DFT results

Calculations on the reaction [C6H5N]H* + Hf(NMe2)4 → [C6H5N]Hf(NMe2)3* + HNMe2 (Hf(NMe2)4 = tetrakis(dimethylamido)hafnium) at a full inhibitor layer of aniline (bound by aniline + OH* → C6H6N* + H2O; 2.7 per nm²), less one molecule per cell, on amorphous TiO2 surface with an OH density of 4.1 nm⁻² (supercell area 1.46 nm², p_gas = 10 Pa) with transition-state theory on rev-vdW-DF2//r2SCAN+rVV10 (remark: not checked against measurements; one patch of a glass that a learned potential made; with estimated vibrations) yield a log10 of the net rate per site in s⁻¹ at 150 °C, for this reaction in the absence of competing ones of -4.9, a log10 of the net rate per site in s⁻¹ at 250 °C, for this reaction in the absence of competing ones of -2.5 and a log10 of the net rate per site in s⁻¹ at 350 °C, for this reaction in the absence of competing ones of -3.0. With transition-state theory on ωB97M-V//r2SCAN+rVV10, we obtain for the reaction O-H* + Hf(OtBu)4 → O-Hf(OtBu)3* + tBuOH (Hf(OtBu)4 = tetrakis(tert-butoxo)hafnium) at a full inhibitor layer of bis(dimethylamino)dimethylsilane (bound by SiMe2(NMe2)2 + H* → SiC4H12N* + C2H7N; 1.7 per nm²) on amorphous HfO2 surface with an OH density of 6.7 nm⁻² (supercell area 1.19 nm², p_gas = 10 Pa) (remark: not checked against measurements; a higher saddle may lie on the way; a surface atom is drawn up, over an unknown barrier; an unconfirmed saddle; crowded by its periodic images; one patch of a glass that a learned potential made; with estimated vibrations) an Arrhenius activation energy of the reaction from the adsorbed state at 250 °C of 1.78 eV and a log k (base 10, k in s⁻¹) for the surface reaction from the adsorbed state at 250 °C of -4.4. Calculations on the etch step (*Si)GeHCl2 → *SiH + GeCl2(g) (GeCl2 leaving) on H-terminated Si(111) (one H per surface Si atom) (cell area 1.15 nm²) with transition-state theory on HSE06-D3(BJ)//r2SCAN+rVV10 (remark: r2SCAN+rVV10 missed its lab check on barriers) yield a log₁₀ k at 25 °C (barrier crossing, k in s⁻¹) of -14.9, a log₁₀ k at 250 °C (barrier crossing, k in s⁻¹) of -3.0 and a log₁₀ k at 600 °C (barrier crossing, k in s⁻¹) of 3.3. Calculations on NbPtSi (space group Pnma) (r2SCAN structure, axes b < a < c) with r2SCAN + spin-orbit coupling yield an areal ballistic conductance for transport normal to the (111) plane of 0.331 ×10¹⁵ S/m².